When CaZn (space group Pnma) is calculated with r2SCAN+D4, the density of states within about 0.2 eV of the Fermi energy is 0.704 states/eV per atom.